DFT results

barium, thin (0001)-oriented layer, approx. thickness 14 Å, Eu instead of the outermost Ba by r2SCAN → spin polarization near the Fermi level 36.41 %, maximum local spin moment 6.754 μB
Ta5Co [C2/m], (100) surface, 4.8 Å film by HSE06 → spin polarization near the Fermi level 15.69 %, maximum local spin moment 1.889 μB
IrHgCl6 [C2, no. 5], nanosheet, thickness 1 layer by vdW-DF-cx → spin polarization near the Fermi level -59.99 %, maximum local spin moment 0.526 μB
FeMnBr4 [R-3m, no. 166] by r2SCAN+rVV10 → spin polarization near the Fermi level -99.99 %, maximum local spin moment 4.597 μB